First-principles data

formula	symmetry	theory	result
Al2 Mn1 Te4	P-42m, tetragonal	r2SCAN+rVV10 shifted to the HSE06 gap	refractive index at 589 nm (across c) 2.87; refractive index at 589 nm (along c) 2.91
C13H10N4S	C2/c	r2SCAN+rVV10 shifted to the HSE06 gap	refractive index at 589 nm (along c) 1.71; refractive index at 589 nm (along b) 2.11; refractive index at 589 nm (perpendicular to the bc plane) 2.23
Na2 Se6 Tb2 Zr1	C2/m, monoclinic	r2SCAN+rVV10 shifted to the HSE06 gap	refractive index at 589 nm (perpendicular to the ab plane) 2.57; refractive index at 589 nm (along a) 2.93; refractive index at 589 nm (along b) 2.96
H4 Rb2 Si1	P2_1/m, monoclinic	r2SCAN shifted to the HSE06 gap	refractive index at 589 nm (at 3° from a) 1.76; refractive index at 589 nm (along b) 1.76; refractive index at 589 nm (nearly perpendicular to the ab plane) 1.79
Na3Y3NpTe8	R-3m	r2SCAN+rVV10 shifted to the HSE06 gap	refractive index at 589 nm (across c) 3.05; refractive index at 589 nm (along c) 2.75
Br2 Rh2 Se1 Te1	Cm, monoclinic	r2SCAN+rVV10 shifted to the HSE06 gap	refractive index at 589 nm (nearly perpendicular to the bc plane) 3.68; refractive index at 589 nm (along b) 4.28; refractive index at 589 nm (at 8° from c) 4.40
Bi1 Na3 S6 Tm2	C2/m, monoclinic	r2SCAN shifted to the HSE06 gap	refractive index at 589 nm (perpendicular to the ab plane) 2.41; refractive index at 589 nm (along a) 2.60; refractive index at 589 nm (along b) 2.60
Ca2 K2 O6 W1	C2/m, monoclinic	r2SCAN shifted to the HSE06 gap	refractive index at 589 nm (nearly perpendicular to the ab plane) 1.83; refractive index at 589 nm (at 6° from a) 1.89; refractive index at 589 nm (along b) 1.90
I2 K4 O9	P6_3/mmc, hexagonal	r2SCAN shifted to the HSE06 gap	refractive index at 589 nm (across c) 1.68; refractive index at 589 nm (along c) 1.73
O1-CoO2	P-3m1, trigonal	r2SCAN+U+rVV10 shifted to the HSE06 gap	refractive index at 589 nm (across c) 3.46; refractive index at 589 nm (along c) 2.60
C10H6Br6HgN2	C2/m	r2SCAN+rVV10 shifted to the HSE06 gap	refractive index at 589 nm (at 8° from c) 1.82; refractive index at 589 nm (nearly perpendicular to the bc plane) 2.05; refractive index at 589 nm (along b) 2.09
C15H11NO	P-1	r2SCAN+rVV10 shifted to the HSE06 gap	refractive index at 589 nm (at 20° from a) 1.61; refractive index at 589 nm (at 7° from c) 2.06; refractive index at 589 nm (at 26° from b) 2.37
K1 Se2 Sm1	R-3m, rhombohedral	r2SCAN+rVV10 shifted to the HSE06 gap	refractive index at 589 nm (across c) 2.50; refractive index at 589 nm (along c) 2.31
Ag1 Bi2 O6 Sb1	R3, rhombohedral	r2SCAN shifted to the HSE06 gap	refractive index at 589 nm (across c) 2.37; refractive index at 589 nm (along c) 2.32
Bi1 Ca2	I4/mmm, tetragonal	r2SCAN+rVV10 shifted to the HSE06 gap	refractive index at 589 nm (across c) 3.81; refractive index at 589 nm (along c) 2.66
C6H4Cl2N2O2	P2_1/c, monoclinic	r2SCAN+rVV10 shifted to the HSE06 gap	refractive index at 589 nm (at 19° from a) 1.60; refractive index at 589 nm (along b) 2.16; refractive index at 589 nm (at 11° from c) 2.46